Computed values

WMoTe4 (P-6m2) was studied in derived from a calculation of effective masses (r²SCAN on HSE06+D3's structure, without spin-orbit coupling), where its average in-plane hole effective mass (r2SCAN) equals 0.54 mₑ. AlGeSe (#164) was studied in derived from a calculation of effective masses (r²SCAN on HSE06+D3's structure, without spin-orbit coupling), where its average in-plane hole effective mass (r2SCAN) equals 0.26 mₑ. Within derived from a calculation of effective masses (r²SCAN on HSE06+D3's structure, without spin-orbit coupling), HfSiTe4 (#36) is found to have an average in-plane hole effective mass (r2SCAN) of 0.60 mₑ. Within derived from a calculation of effective masses (r²SCAN on HSE06+D3's structure, without spin-orbit coupling), Cu3Sn4Te2I7 (P3m1) is found to have an average in-plane hole effective mass (r2SCAN) of 0.54 mₑ. CdGeSb2Br4 (#156) was studied in derived from a calculation of effective masses (r²SCAN on HSE06+D3's structure, without spin-orbit coupling), where its average in-plane hole effective mass (r2SCAN) equals 0.25 mₑ. InAlSe3 (#36) was studied in derived from a calculation of effective masses (r²SCAN on HSE06+D3's structure, without spin-orbit coupling), where its average in-plane hole effective mass (r2SCAN) equals 1.22 mₑ. TlIn2Br3 (Cmcm) was studied in r2SCAN, where its average in-plane hole effective mass (r2SCAN) equals 0.27 mₑ. Within derived from a calculation of effective masses (r²SCAN on HSE06+D3's structure, without spin-orbit coupling), 12R-PbI2 (#166) is found to have an average in-plane hole effective mass (r2SCAN) of 0.79 mₑ.